Task: estimate the r²SCAN on HSE06 geometries result for a defect pair of a Mg atom occupying a Hf lattice site and an Y atom occupying a Hf lattice site in HfZrO4 (Pc, #7) (polar orthorhombic phase, Hf and Zr in alternate (001) planes, charge 0, spin 1/2, about C1 symmetry, nucleus: Zr with 7 O at 2.06 to 2.27 Å, 2.1 Å from the atom with the most spin) (remark: a lower, rearranged state exists; the isotropic part lacks core polarization; in a test radical the isotropic part was over 25% off the all-electron value).
Answer: ⁹¹Zr dipolar hyperfine term T (A∥ = a_iso + 2T) -0.58 MHz

Task: estimate the PBE0-D3(BJ) on r²SCAN+rVV10 geometries result for the reaction Si-O + NH3 → Si-NH2 + H-O of one molecule with one Si-O bond in amorphous HfSiO4 (at one 1.59 Å bond picked as typical, with the attacked Si bonded to 4 O, and the leaving O to 1 Si and 1 Hf at an angle of 157° to the bond) (remark: a learned potential made the glass; the attacked bond doesn't fully break; a higher saddle may lie on the way).
Answer: calculated band gap Eg at Γ for the transition structure 5.29 eV

Q: What does hybrid DFT (HSE06) give for a Be atom occupying an Al lattice site in corundum (Al2O3) (charge +2, spin 3/2, about C3 symmetry, nucleus: Be with 3 O at 1.58 Å, part of the defect, 2.84 Å from the atom with the most spin)?
A: The principal hyperfine value of Be-9, smallest in magnitude is -0.12 MHz, the principal ⁹Be hyperfine coupling of middle magnitude is 0.43 MHz and the ⁹Be hyperfine tensor principal value of greatest absolute size is 0.43 MHz.

Q: What does rev-vdW-DF2 give for the bond scission HCOOH(a) → HCOO(a) + H(a) on Ru(10-15) with an ethylbenzene adlayer of 1.8 molecules/nm² (1.69 nm² cell, PhEt: ethylbenzene) (remark: this method missed its lab check on clean surfaces' barriers; the clean surface's cell may differ in width)?
A: The transition-state energy relative to that on the clean surface, both referenced to the gas phase is 0.08 eV.

Q: What does HSE06-D3(BJ)//r²SCAN+rVV10 give for the etch step *Ga + *OH + HBr(g) → *Ga-Br + H2O(g) (HBr turning OH into H2O) on hydroxylated β-Ga2O3(010) with 5.8 μ1-OH and 5.8 μ-OH per nm² (1.37 nm² cell) (remark: the saddle covers only a later part of the step)?
A: The calculated E_gap (thin slab, incl. surface states, TS) is 3.42 eV.

Q: What does DD-PBE0 on HSE06 geometries give for a defect pair of a Sc atom occupying a Hf lattice site and a Ti atom occupying a Hf lattice site in ferroelectric orthorhombic HfO2 (charge 0, spin 1/2, about C1 symmetry, nucleus: O with 3 Hf at 2.13 to 2.21 Å and 1 Ti at 2.28 Å, 2.61 Å from the atom with the most spin) (remark: a lower, rearranged state exists; the electron may be partly the host's own)?
A: The ¹⁷O A_iso is -8.84 MHz, the electron–nuclear dipolar coupling constant T for ¹⁷O (A∥ = A_iso + 2T) is -6.90 MHz, the electric quadrupole interaction constant eQV_zz/h of O-17 is -2.44 MHz and the N↑ − N↓ in the atom's Voronoi cell is 0.038 electrons.

Q: What does r²SCAN+rVV10 on rescaled rev-vdW-DF2 geometries give for a layer of atomic N on the Cu(111) surface (9.9 N atoms/nm²) (remark: the same calculation in rev-vdW-DF2 missed its lab check on pure metals; the layer reconstructs the surface, and other reconstructions may be lower; metastable, as a structure with two adatoms bonded lies lower)?
A: The per-N average adsorption energy relative to gaseous NH3 minus 3/2 gaseous H2, negative if exothermic is 2.80 eV.

Task: estimate the r²SCAN + T-matrix and Boltzmann transport result for substitutional Ba in C (Fd-3m, #227) (charge -2, no free-carrier scattering, 1e20 defects/cm³) (remark: this method missed its lab check on dopants that give free carriers).
Answer: mean defect-induced phonon scattering rate at 4 THz 97 ns⁻¹, mean defect-induced phonon scattering rate at 6 THz 130 ns⁻¹, mean defect-induced phonon scattering rate at 8 THz 53 ns⁻¹, mean defect-induced phonon scattering rate at 12 THz 69 ns⁻¹, mean defect-induced phonon scattering rate at 16 THz 140 ns⁻¹ and mean defect-induced phonon scattering rate at 24 THz 190 ns⁻¹

Q: What does r²SCAN+rVV10 give for a single Bi atom adsorbed on Ir(100) (remark: this method missed its lab check on metal adatoms)?
A: The adatom adsorption energy, E_ads = E(slab+atom) − E(slab) − E(atom) is -5.481 eV.

Q: What does DFT (r2SCAN) give for Mg diffusion via vacancies in Ti3SiC2 (P6_3/mmc, #194) (on Si's site, paired with a vacancy of Si)?
A: The μ(Mg) in the lowest-energy state is 0 Bohr magnetons, the relaxation volume in the lowest-energy state is 7.1 Å^3, the d_min(Mg-Ti) in the lowest-energy configuration is 2.77 Å and the d_min(Mg-Si) in the lowest-energy configuration is 2.93 Å.

Q: What does DFT (PBEsol) give for a 4-atom Ni cluster on the bare RuO2(110) surface (lowest form found, unreacted with the surface) (remark: the same calculation in r2SCAN+rVV10 missed its lab check; includes a change of the slab's own moment; rests on an intact structure that is metastable against reacting with the surface; the program warned about an electronic state; the slab's magnetism may be an artefact)?
A: The energy cost of splitting off one atom as an isolated adatom is 1.14 eV.

Q: What does DD-PBE0 on HSE06 geometries give for Ti on Al's site next to interstitial H in wurtzite AlN (P63mc) (charge -1, spin 1/2, about Cs symmetry, nucleus: Al with 4 N at 1.85 to 1.91 Å, 3.22 Å from the atom with the most spin) (remark: the isotropic part lacks core polarization)?
A: The ²⁷Al isotropic hyperfine coupling constant is 11.2 MHz and the ²⁷Al dipolar hyperfine coupling b (A∥ = a_iso + 2b) is 1.04 MHz.

Q: What does HSE06 on r²SCAN geometries give for an In atom (bonded to 5 O; 2.51 Å from the defect) (the higher in coupling of 2 such) at interstitial H (charge -1; as H on metal; nearest metals In at 1.9 Å, In at 2.5 Å, In at 2.5 Å, Zn at 2.5 Å and Ga at 2.7 Å) in amorphous In-Ga-Zn-O (In:Ga:Zn = 2:1:3) (remark: such values missed their lab check, which had only other elements; a learned potential made the glass; usually not the lowest form at this charge)?
A: The C_Q (e²qQ/h) of ¹¹⁵In is 183 MHz.

Task: estimate the ωB97M-V//ωB97X-D3(BJ) result for the gas-phase oxygen transfer Rh(Me-amd)(CO)2 + N2O → RhO(Me-amd)(CO)2 + N2 (Me-amd: N,N'-dimethylacetamidinate).
Answer: Eckart-barrier tunneling enhancement factor at the highest saddle point at 100 °C 1.4, Eckart-barrier tunneling enhancement factor at the highest saddle point at 200 °C 1.2, Eckart-barrier tunneling enhancement factor at the highest saddle point at 300 °C 1.2 and Eckart-barrier tunneling enhancement factor at the highest saddle point at 400 °C 1.1

Task: estimate the DFT (r2SCAN) result for a defect pair of substitutional In and a lattice vacancy in α-Ge (at the measured lattice, charge -3, atom: In with 6 Ge at 2.82 to 2.83 Å, part of the defect).
Answer: net Bader charge on In in the ground state 0.64 e

Q: What does transition-state theory on PBEsol with r²SCAN+rVV10's prefactor give for a single Cr atom adsorbed on Al(110) (remark: the same calculation in r2SCAN+rVV10 missed its lab check on barriers; the adatom is metastable, as it's lower once it enters or rearranges the surface)?
A: The hopping rate per path in the easiest direction at 25 °C is 71000 s⁻¹, the hopping rate per path in the easiest direction at 100 °C is 2.5e+06 s⁻¹, the hopping rate per path in the easiest direction at 250 °C is 1.4e+08 s⁻¹ and the hopping rate per path in the easiest direction at 400 °C is 1.3e+09 s⁻¹.

Task: estimate the DFT (r2SCAN) result for the oxygen vacancy after NH addition in the near-interface region of an all-amorphous SiO2-on-InGaZnO4 stack (model #2) (1.3 Å into the amorphous InGaZnO4 from interface 2) (remark: one site in one model; a lower structure may be missing; the passivant doesn't stay bonded at the defect; includes a wider rearrangement of the stack; an unsure charge correction; not checked against measurements).
Answer: BE w.r.t. free NH radical (EF at amorphous InGaZnO4 VB maximum, positive = bound) 6.85 eV

Task: estimate the r²SCAN-D4//rev-vdW-DF2 result for solid Ni(C9H21Si2)2 (C9H21Si2 has SMILES C[Si](C)(C)C=C[CH-][Si](C)(C)C) (molecular crystal, space group P21/c, 4 formula units per primitive cell, an ordered model of a disordered crystal) (remark: the same calculation in rev-vdW-DF2 missed its lab check on differences between like compounds).
Answer: static-lattice sublimation energy 110.9 kJ mol⁻¹, sublimation enthalpy at 298 K, estimated as the static lattice energy magnitude minus 2RT 105.9 kJ mol⁻¹ and static sublimation energy (D4 dispersion term only) 83.3 kJ mol⁻¹

Q: What does harmonic transition-state theory on RPBE//rev-vdW-DF2 give for the CH3CHCHC(CH3)O* → CH3CCHC(CH3)O* + H* step on the (101) face of Al/Cu-terminated θ-CuAl2?
A: The base-10 logarithm of the forward reaction rate constant in s⁻¹ at 200 °C is 2.3, the base-10 logarithm of the forward reaction rate constant in s⁻¹ at 300 °C is 4.3, the base-10 logarithm of the forward reaction rate constant in s⁻¹ at 400 °C is 5.7 and the log10 of the fraction of gas-phase collisions with the surface that lead to reaction at 300 °C is -10.0.

Task: estimate the DD-RSH-CAM result for a Re atom occupying a Nb lattice site in B-Nb2O5 (remark: spin-orbit coupling matters here, and is left out; less sure for a partly filled d or f shell; a charge may not be stable).
Answer: E(2+/+) - E_VBM 2.96 eV, E_CBM - E(2+/+) 1.85 eV, E(+/0) - E_VBM 3.19 eV, E_CBM - E(+/0) 1.62 eV, E(0/−) - E_VBM 3.25 eV and E_CBM - E(0/−) 1.57 eV

Q: What does DFT (PBEsol) give for rock-salt BaO with 1 Mg for Ba in 16 formula units (stress-free, space group R3m, pseudocubic axes a ≤ b ≤ c) (remark: the same calculation in r2SCAN+rVV10 missed its lab check; the cell is polar, so this may be a frozen ferroelectric's response)?
A: The soft TO mode frequency for E ∥ a is 105 cm⁻¹, the soft-mode frequency along the b axis is 105 cm⁻¹, the soft TO mode frequency for E ∥ c is 105 cm⁻¹, the a-axis soft-mode contribution normalized to the a-axis ionic dielectric constant is 0.20, the b-axis soft-mode contribution normalized to the b-axis ionic dielectric constant is 0.20 and the relative weight of the soft mode in the phonon part of the permittivity (E ∥ c) is 0.20.

Task: estimate the transition-state theory on PBEsol with r²SCAN+rVV10's prefactor result for one Sn adatom at the A step of Re(0001), the step with a square microfacet (remark: the same calculation in r2SCAN+rVV10 missed its lab check on barriers).
Answer: per-path rate constant for interlayer hopping down the step at 25 °C 1.9e+08 s⁻¹, per-path rate constant for interlayer hopping down the step at 100 °C 1.2e+09 s⁻¹, per-path rate constant for interlayer hopping down the step at 250 °C 9.1e+09 s⁻¹ and per-path rate constant for interlayer hopping down the step at 400 °C 2.8e+10 s⁻¹

Task: estimate the DFT (r2SCAN) result for a defect pair of the C self-interstitial and the C self-interstitial in 4H-SiC (P6_3mc, #186) (4H polytype, charge +1, Cs symmetry, local vibrational mode: the 2nd highest of 4, shared by the defect's C and C).
Answer: fractional contribution to the mode's kinetic energy from the defect's other carbon atom 0.41, proportion of the vibrational mode's kinetic energy localised on one carbon atom 1.43 Å from the defect's carbon 0.31, proportion of the vibrational mode's kinetic energy localised on one carbon atom 1.39 Å from the defect's carbon 0.14, proportion of the vibrational mode's kinetic energy carried by one atom of the defect's carbon pair 0.12 and vibration angle from the c-axis for the other defect C atom 51 degrees

Task: estimate the hybrid DFT (HSE06) result for a defect pair of substitutional Se and substitutional Sn in Si-I (net spin 0 μB at charge +2 and 1 μB at charge +1) (remark: such barriers missed their lab check, and real ones can be far lower).
Answer: Marcus barrier for electron capture in charge state +2 1.86 eV, classical hole capture barrier at charge +1 from the configuration coordinate diagram 2.02 eV and Marcus-theory energy barrier to hole capture, initial charge +1 2.39 eV